DFT results

Formula; Symmetry; Case; Functional; Remark; Result
LaHfAs2; R-3m; -; GGA-PBEsol; -; Debye temperature from elastic constants 300.5 K
K2PbCl6; P-3m1; -; r²SCAN; -; enthalpy of formation -1.50 eV/atom
Al₂TaZn; #119; -; GGA-PBEsol; without LO-TO splitting; top zone-centre optical mode 367 1/cm
C₃GeSi₄; #121; under uniaxial strain of -0.8% in the [001] direction; TASK; -; calculated direct band gap 0.529 eV
TiPdNiGa; F-43m; -; r2SCAN+rVV10; -; "DOS within ~0.2 eV of EF 0.777 states/eV per atom; Fermi velocity averaged over the Fermi surface 3.188 10⁵ m/s"
La3ScO; Pm-3m; -; DFT-LDA; -; DOS within ~0.4 eV of EF 0.951 states/eV per atom
PdNi3Si4; Amm2; -; GGA-PBEsol; -; DOS within ~0.2 eV of EF 0.275 states/eV per atom
CuGe₂La₂Pd; #187; under uniaxial strain of +1.6% in the [11̄00] direction; r2SCAN+SOC; -; calculated band gap 0.00 eV
NaGaGe; P63/mmc; -; WC; doubtful: the result may owe much to the strain of another method's geometry; calculated band gap 0.31 eV
Mn3Si; P4/mmm; -; PBEsol+DMFT; doubtful: the cells may differ in a second way, such as a distortion that only some of them made, so their differences needn't come from the stated change; highest long-lived on-site d-electron moment in the paramagnetic (PM) phase 1.749 Bohr magnetons
In4AsSb3; Pmm2; -2% biaxial strain in the (001) plane; PET-OMat-S (machine-learned potential); -; min. optical phonon freq. at Γ (imag. as negative) 33.88 1/cm
Fe₃Ga₂InNb₃Ni₃; #44; -; HSE; -; "DOS within ~0.4 eV of EF 0.333 states/eV per atom; electron spin polarization in an energy window around EF -32.15 %; largest on-site spin moment 2.397 Bohr magnetons; excess enthalpy over a mechanical mixture of F4̄3m NbFeNiGa and F4̄3m NbFeNiIn 10.01 meV atom⁻¹"
Ni₅V; #65; -; MS0; doubtful: it includes the strain energy of another functional's geometry; enthalpy of formation -0.12 eV/atom
FeGeK₂Te₄; #121; under uniaxial strain of +1% in the [001] direction; r²SCAN; doubtful; min. optical phonon freq. at Γ (imag. as negative) -262.5 1/cm
HfTiAu; P4/nmm; -; optB88-vdW; -; DOS within ~0.2 eV of EF 0.448 states/eV per atom
Sr5SSe4; I4/mmm; -; GGA-PBEsol; -; "hole effective mass (harmonic mean over directions) 0.425 mₑ; G_VRH 30.17 GPa; E_VRH 74.47 GPa; elastic modulus C11 84.61 GPa; elastic modulus C12 39.99 GPa"
Al₂SrTe₄; #125; ε_biax = -3% in the (110) plane; DFT-LDA; -; volume 29.5 Å^3/atom
potassium dithiomolybdate (K₂MoO₂S₂); #15; -; HSE; -; volume 24.5 Å^3/atom
MgSe₄Y₂; #166; -; PET-OMAD-S+D3(BJ) (machine-learned potential); -; enthalpy of formation -1.36 eV/atom
SrH4O2BrCl; Cm; -; GGA-PBEsol; doubtful; volume 17.8 Å^3/atom
Pt₃S₈Zr; #164; -; PET-OMat-S+D3(BJ) (machine-learned potential); -; volume 19.2 Å^3/atom
MnOs₂V₂; #107; -; HSE; -; calculated band gap 0.00 eV
La₃Zn; #123; -; r²SCAN; -; enthalpy of formation -0.17 eV/atom
HfN₂Nb; #25; -; PET-MAD-S 1.6 (machine-learned potential); -; volume 11.3 Å^3/atom